Calculated properties

rev-vdW-DF2 run on rhombohedral MnZr3O8 in R-3m, #166 finished: density = 5.837 g/cm³, mean distance to the nearest neighbour = 1.979 Å, lattice constant a = 6.991 Å, lattice constant c = 9.207 Å, mean distance from the Zr site to its 6 nearest neighbours = 2.189 Å
r2SCAN+rVV10 run on hexagonal VPdS2 in P-6m2, #187 finished: energy of formation = -0.90 eV per atom